Simulation summary

[DFT (PBEsol)] CoNbV (Imma): D_calc = 8.36 g/cc, decomposition energy (negative if stable) = 22 meV/atom, N(E_F) = 1.27 per eV per atom